First-principles data

We ran HSE06 ΔSCF on an N atom (bonded to 3 Si at 1.67 to 1.75 Å; bonded to the added Si; 6.4 Å into the amorphous Si3N4 from the other interface) at interstitial Si (charge +2; 6.8 Å into the amorphous Si3N4 from the interface) in a stack of SiO2 on Si3N4 (remark: atoms' shifts narrowly missed their lab check; one small model of the interface; includes a wider rearrangement of the stack; a bond of the stack has broken; not converged with the cell's size) and found that its core-level N 1s binding-energy shift (relative to the same atom without the defect) is 0.58 eV.

When the reaction I* + H* → HI(g) (recombinative desorption) at the two atoms of one dimer (Si-I and Si-H) on (001)-oriented Si with an otherwise Cl-saturated 2×1 surface reconstruction (2.36 nm² supercell) is calculated with RPBE//r2SCAN+rVV10 (remark: not checked against measurements), the reaction energy (to the separated products) is 2.31 eV, the reaction energy (to the adsorbed products, before desorption) is 2.16 eV and the desorption energy of the gaseous product is 0.15 eV.

We ran HSE06 on r2SCAN geometries on an In atom (neighbours O at 2.08, 2.13 and 2.14 Å; nearest metal Zn at 2.78 Å; 2.48 Å from the defect) with the most spin in its sphere at an O vacancy holding one H (charge 0; as H on metal; the missing O was bonded to 1 In and 2 Zn; nearest metals Zn at 1.6 Å, In at 2.1 Å, In at 2.5 Å, Ga at 3.0 Å and Zn at 3.0 Å) in amorphous In-Ga-Zn-O (In:Ga:Zn = 1:1:4) (remark: a learned potential made the glass; this form is never the stable one in HSE06) and found that its net s spin on the atom (in its PAW sphere) is 0.253 electrons, its net p spin on the atom (in its PAW sphere) is 0.106 electrons and its net d spin on the atom (in its PAW sphere) is -0.003 electrons.

We ran HSE06 + one-dimensional multiphonon theory on Pb_Zn in ZnO (total spin moment of 1 μB in the +1 charge state and 0 μB in the 0 charge state) (remark: other routes probably dominate; depends on where the coupling is taken; such values missed their lab check badly, and real capture can be far faster) and found that its direct multiphonon capture cross-section at 300 K (hole capture at charge 0) is 1.8e-19 cm², its direct multiphonon capture cross-section at 150 K (hole capture at charge 0) is 8.7e-20 cm², its direct multiphonon capture cross-section at 450 K (hole capture at charge 0) is 3.7e-19 cm², its direct multiphonon capture coefficient at 300 K (hole capture at charge 0) is 1.6e-12 cm³/s and its activation energy of the capture cross-section near 300 K (hole capture at charge 0) is 0.04 eV.

We ran LC-ωPBE-D3(BJ)/SMD//B3LYP-D4 on Si–O bond cleavage by H2O in the tin silicate cluster Si(OH)₃-OSn(OH)₃ in aqueous solution (pure water, 3 explicit water molecules added, via the associative pathway) (remark: this method missed its lab check; the metal has fewer neighbors than in many solids, so may react far more easily than its film; the metal may hold too few waters; forms with a further bridge, which can be much lower, were left out) and found that its Gibbs energy barrier at 25 °C (largest rise from the reactants or any minimum reached first) is 61.0 kJ/mol and its log10 of the Eyring rate per bond in s⁻¹ (25 °C, in pure water) is 2.1.

When the recoil ejection of MoH from the surface of pristine Mo(110) after an uptake of 3.6 H atoms nm⁻² (single trajectory, E_recoil = 8.011 eV, whole-group kick of MoH (shared ligands counted) outward along the normal, 10 Mo-Mo + 2 H-Mo anchoring bonds, Mo depth 1.07 Å below the highest atom, 0.84 nm² cell at 0 K, departing fragment = kicked atoms + attached ligands − anything broken off) is calculated with r2SCAN molecular dynamics, the kinetic energy of the departing fragment along the normal (at 13.99 fs) is 6.94 eV, the kinetic energy of the departing fragment along the normal (at 27.19 fs) is 5.76 eV, the kinetic energy of the departing fragment along the normal (at 42.59 fs) is 4.52 eV, the kinetic energy of the departing fragment along the normal (at 62.39 fs) is 3.25 eV, the kinetic energy of the departing fragment along the normal (at 82.19 fs) is 2.25 eV and the kinetic energy of the departing fragment along the normal (at 108.59 fs) is 1.35 eV.

We ran r2SCAN on an In atom (bonded to 5 O; to 6 O without the defect; 2.61 Å from the defect) at an O vacancy (charge +2; the missing O was bonded to 3 In and 1 Zn; nearest metals In at 2.3 Å, In at 2.5 Å, In at 2.6 Å, In at 2.8 Å and Zn at 2.9 Å) in amorphous ternary oxide containing indium and zinc in a mole ratio of 2 to 1 (remark: such values missed their lab check, which had only other elements; a learned potential made the glass; includes a lasting rearrangement of the glass) and found that its quadrupole coupling C_Q of ¹¹⁵In is 193 MHz and its field-gradient asymmetry η is 0.58.

When substitutional In on the Al site near the amorphous Al₂O₃/bixbyite In₂O₃(001) interface (5.7 Å into the amorphous Al2O3 from interface 1, at a site bonded to 6 O, Fermi level at the VBM of bixbyite In2O3, against tetragonal In and fcc Al) is calculated with HISS (remark: one site in one model; a hybrid's energy for a metal is a doubtful reference; not checked against measurements), the formation energy (charge 0) is 5.17 eV.

When a substitutional technetium impurity at the gallium site in wurtzite gallium mononitride in P6₃mc (charge +1, spin 1/2, about Cs symmetry, nucleus: Tc with 4 N at 1.92 to 2.01 Å, part of the defect and with the most spin) is calculated with DD-PBE0 on HSE06 geometries, the net spin on the atom (in its Voronoi cell) is 0.773 electrons.

We ran r2SCAN+rVV10 on monolayer PtSe2 on a polar monolayer of α-In2Se3-type In2Te3 (2×2 on √3×√3 cells, rotated by 30°, the polar layer strained to fit, the polar layer's dipole away from PtSe2, which lies on its sixfold side) (remark: not checked against measurements) and found that its conduction band offset (PtSe2's edge minus the polar layer's) is 0.521 eV and its conduction band edge of PtSe2 relative to the vacuum below the polar layer is -3.289 eV.

When the surface reaction Si₃H₈* → SiH₃SiHSiH₃* + H* on silicon-terminated TaSi₂(101̄2) precovered with 3.9 N(CH₃)₂/nm² (surface cell area 1.53 nm²) is calculated with r2SCAN+rVV10//rev-vdW-DF2 (remark: not checked against measurements; an adsorbed state may be short-lived; it may split as it lands; the surface itself rearranges; the layer rearranges into a higher form than its reference, and a lower one may exist), the reaction energy (each species adsorbed separately) is -0.85 eV.

When the elementary step CH₂CN* → CH₂* + CN* on HfN(100) with mixed Hf/N termination is calculated with harmonic transition-state theory on r2SCAN+rVV10//rev-vdW-DF2 (remark: the same calculation in rev-vdW-DF2 missed its lab check on barriers), the log10 of the forward rate constant in s⁻¹ (200 °C) is -2.0, the log10 of the forward rate constant in s⁻¹ (300 °C) is 0.5, the log10 of the forward rate constant in s⁻¹ (400 °C) is 2.3 and the log10 of the backward rate constant in s⁻¹ (300 °C, per site at unit coverages) is 4.1.

When a Si atom (bonded to 4 H) of intact adsorbed SiH4 on fluorinated monoclinic HfO2(001), with 7.6 bridging F per nm² (coverage 0.95 per nm²) is calculated with HSE06 ΔSCF on r2SCAN+rVV10 geometries (remark: not checked against measurements; one of several forms of this termination; the surface is metastable, as it has a lower form), the core-level Si 2p3/2 binding-energy shift (relative to Si bonded to 4 H in gaseous SiH4) is -0.22 eV.

When the boron recoil atom in BN in #216 (51.4 eV PKA bonded to 4 N, 184-atom supercell, 0 K, recoil along [1 1 0.17], 28° from the direction to a bonded neighbor, impact parameter 0.3 Å relative to the B atom 2.5 Å ahead, single trajectory) is calculated with RPBE on r2SCAN geometries (remark: not checked against measurements), the energy stored in the relaxed damage is 14.09 eV.

We ran PBE0-D3(BJ)/SMD//B3LYP-D4 on OH⁻ attack on a Ge(OH)F₂-SiH₃ cluster representing SiGe with Ge–Si bond rupture in aqueous medium (3 extra explicit H2O, [etchant] = 1 M, associative pathway) (remark: this method missed its lab check; ωB97M-V's barriers for Ge and SiGe are far above those from measured etch rates) and found that its Gibbs energy barrier at 25 °C (largest rise from the reactants or any minimum reached first) is 140.3 kJ/mol and its log10 of the Eyring rate per bond in s⁻¹ (25 °C, 1 mol/L of etchant) is -11.8.

When a neutral S atom on Ge's site in clean Ge(001)-2×1 (1.28 nm² cell) is calculated with r2SCAN+rVV10 (remark: this method missed its lab check; includes a rearrangement of the surface; may include the trapping of the dopant's carrier), the segregation energy from the ninth atomic layer to the fourth atomic layer (under a dimer row) (negative if favourable) is -1.38 eV.

We ran r2SCAN+rVV10//rev-vdW-DF2 on the reaction Ni(CH2CHCH2)(Cp)* → Ni(cyclo[CCHCHCHCH])(CH2CHCH2)* + H* on Al/Ni-terminated NiAl(110) precovered with 3.0 (Cp) per nm² (1.64 nm² cell) (remark: the same calculation in rev-vdW-DF2 missed its lab check on clean surfaces' barriers; the clean surface's cell may differ in width) and found that its energy of the transition state less that on the clean surface, both relative to the gas is 0.93 eV.

We ran LDA on r2SCAN+rVV10 geometries on the Mo(110)/wz-Al₀.₆₇Sc₀.₃₃N(0001)/Mo(110) heterostructure under short-circuit conditions (8 cation planes thick, ordered alloy with zigzag chains of the rarer cation, at -1% biaxial strain, bcc Mo strained to fit the film, abrupt single-domain model) (remark: the same calculation in r2SCAN+rVV10 missed its lab check; the electrode is strained by up to 5.3%; includes any change in the interface's bonding) and found that its change in the electron barrier on polarization switching (pointing away from the electrode minus toward it) is 0.10 eV.

When an In atom (bonded to 6 O at 2.09 to 2.32 Å) in amorphous ternary oxide containing indium and gallium in a mole ratio of 3 to 1 (pristine, quenched model 7) is calculated with HSE06 on r2SCAN geometries (remark: such values missed their lab check, which had only other elements; a learned potential made the glass), the quadrupole coupling C_Q of ¹¹⁵In is -189 MHz.

When the reaction ZnEt2 → ZnEt* + Et* (dissociative adsorption) on bare Ag(111) (1.15 nm² cell) is calculated with r2SCAN+rVV10, the Bader charge of the reacting Ag atom at the transition state is 0.06 e, the Bader charge of the reacting Zn atom at the transition state is 0.57 e and the Bader charge of the reacting C atom at the transition state is -0.18 e.

We ran PBEsol on a single Ag adatom on 3% biaxially tensile-strained Ta(110) (remark: not checked against measurements) and found that its hopping diffusion barrier in the easiest direction is 0.310 eV.

When the reaction H2O(g) + CH3* → OH* + CH4(g) (exchange with a surface group; the molecule's H atom bonds to the surface group's C atom, and the rest of the molecule stays on the surface) at a surface In atom on InN(0001) with H background coverage around the reaction site (H adatoms at 0.75 per surface atom, one of them on an adjacent In, 1.30 nm² cell) is calculated with ωB97M-V//r2SCAN+rVV10 (remark: not checked against measurements), the activation barrier (from the adsorbed state) is 0.93 eV, the transition-state energy (relative to the separated reactants) is -0.23 eV and the reverse barrier (from the adsorbed products) is 0.66 eV.

We ran PBE0-D3(BJ)//ωB97X-D3(BJ) on the gas-phase abstraction reaction of O atoms with GeH₄ to give GeH₃ and OH (remark: the same calculation in ωB97M-V missed its lab check on activation energies) and found that its activation enthalpy at 298 K (from separated reactants, triplet path) is -13.2 kJ/mol.

When solid Zr(C5Me5)2H2 (molecular P21212 phase with a 8-formula-unit primitive cell) is calculated with rev-vdW-DF2 (remark: this method missed its lab check on differences between like compounds; this functional's sublimation energies depend on the pseudopotentials), the static sublimation energy (no vibrations) is 123.7 kJ/mol, the sublimation enthalpy at 298 K (estimated as the static energy minus 2RT) is 118.7 kJ/mol, the energy to separate the crystal into unrelaxed molecules is 127.5 kJ/mol and the energy change of a free molecule on relaxing from its shape in the crystal is -3.9 kJ/mol.

We ran PBEsol on r2SCAN geometries on Cdᵢ in Ta₂C in #164 (remark: not checked against measurements; it pushes an atom of C off its site) and found that its solution energy (against bulk Cd) is 8.09 eV.

When the product complex of the gas-phase ligand exchange NiCl2 + AlI3 → NiClI + AlClI2 (triplet) is calculated with ωB97X-V, the Ni-I distance (additional bond between the two reactants) is 2.71 Å, the Ni-I Mayer bond order (additional bond between the two reactants) is 0.56, the Cl-Al distance (additional bond between the two reactants) is 2.20 Å, the Cl-Al Mayer bond order (additional bond between the two reactants) is 0.84, the total Hirshfeld charge on the first reactant's atoms is 0.00 e and the net spin population on the first reactant's atoms is 1.71.

When an O atom (bonded to 1 In and 3 Zn; 3.41 Å from the defect) at interstitial H (charge -1; as H on metal; nearest metals Zn at 1.6 Å, Zn at 1.7 Å, In at 2.8 Å, Zn at 2.8 Å and Zn at 3.3 Å) in amorphous ternary oxide containing indium and zinc in a mole ratio of 1 to 2 is calculated with LAK on r2SCAN geometries (remark: such values missed their lab check; a learned potential made the glass; usually not the lowest form at this charge), the quadrupole coupling C_Q of ¹⁷O is 1.01 MHz.

When a single cobalt adatom on iridium (111) subjected to 1.5% in-plane biaxial compression is calculated with transition-state theory on PBEsol with r2SCAN+rVV10's prefactor (remark: not checked against measurements), the rate per path of hopping in the easiest direction (25 °C) is 2e+08 s⁻¹, the rate per path of hopping in the easiest direction (100 °C) is 1.3e+09 s⁻¹, the rate per path of hopping in the easiest direction (250 °C) is 1.1e+10 s⁻¹ and the rate per path of hopping in the easiest direction (400 °C) is 3.6e+10 s⁻¹.

When a Ga_Zr-F_O pair in monoclinic ZrO₂ (q = +1, S = 1/2, 3-fold coordinated O site with a mean Zr–O distance of 2.09 Å, approximate C1 symmetry) is calculated with PBEsol on HSE06 geometries (remark: a lower, rearranged state exists), the net spin on all the F atoms is 0.00 electrons, the net spin on all the Ga atoms is -0.01 electrons, the net spin on all the O atoms is 1.04 electrons and the net spin on all the Zr atoms is -0.03 electrons.

We ran DD-RSH-CAM on Cr_Zn in MgZn₇Se₈ in #216 (atomically ordered alloy, substitution at the 4b Wyckoff site, 4 neighbouring Se atoms, average site–Se distance 2.47 Å) (remark: this method missed its lab check on levels) and found that its zero phonon line (electron capture at charge +1) is 2.82 eV, its relaxation energy (electron capture at charge +1) is 0.45 eV, its mean phonon energy (electron capture at charge +1) is 25 meV, its lower bound on the Huang Rhys factor (electron capture at charge +1) is 17.7, its classical barrier to nonradiative capture (electron capture at charge +1) is 3.17 eV and its emission peak if radiative (electron capture at charge +1) is 2.38 eV.

When a Hᵢ-Al_Si pair in hafnon (HfSiO₄) (energetically preferred configuration in each charge state) is calculated with HSE06 (remark: not checked against measurements), the transition level above valence band (+1/0) is 0.27 eV, the pressure coefficient of the transition level's height above the valence band (+1/0) is -3 meV/GPa and the pressure coefficient of the transition level's depth below the conduction band (+1/0) is 28 meV/GPa.

We ran r2SCAN+rVV10 + transition-state theory with a kT/h prefactor on a regular Hf-O bond near the interface of orthorhombic Hf0.5Zr0.5O2(100) on amorphous SiO2 (0.2 Å into the orthorhombic Hf0.5Zr0.5O2 from interface 1, total charge 0, reaction: among the atoms of Hf-O + HF, a step that breaks Zr-O, Hf-O, Hf-O, Hf-O, Si-O and F-H and forms Zr-O, Hf-O, Hf-O, Si-F and O-H) (remark: one path at one site in one model; a more direct path may be much lower; an end point may not be fully relaxed; the path dips below its end; not checked against measurements) and found that its log10 of the zero-point-corrected reverse rate per second (at 125 °C) is -5.0 and its log10 of the zero-point-corrected reverse rate per second (at 400 °C) is 2.5.